First-principles data

Calculations on monoclinic Pd4CuAu (space group C2/m) with PET-OMAD-S (machine-learned potential) (remark: without LO-TO splitting) yield a highest optical phonon frequency at Γ of 219 cm⁻¹.